Simulation summary

Compound, Case, Theory, Remark, Excess energy over a mechanical mixture of 0.5 perovskite BaTiO3 and 0.5 perovskite CaTiO3 [meV per formula unit]
perovskite BaTiO3 with 4 Ca for Ba in 8 formula units, "one quasi-random cell, stress-free", HSE06 on r²SCAN+rVV10 geometries, not checked against measurements; the perovskite cell's tilts and polarity may come from its cation order, 132.6